clean Ir(111), surface Ir atom (bonded to H and 9 Ir; level with the adsorbate-free surface's top heavy atom; one of 2 alike) beside reacted SiH3(NMe2) (split into C2H6NSi (on Ir) and 3 × H (on Ir)), coverage 0.98 per nm² by RPBE ΔSCF on r2SCAN+rVV10 geometries (remark: its lab check passed, but had no case like this; other products may be lower) => binding energy of the Ir 4f7/2 photoemission line (zero at the Fermi level, calibrated using one measured line) 60.36 eV, ΔE_B(Ir 4f7/2) relative to the substrate line -0.45 eV